{"formula": "MgTi(BO3)2", "sg": "#148", "xc": "HSE06", "theoretical minimum vertical gap between the valence and conduction bands [eV]": 4.69}
{"formula": "stannite-type Cu2CdSiTe4", "xc": "HSE06", "theoretical minimum vertical gap between the valence and conduction bands [eV]": 1.28}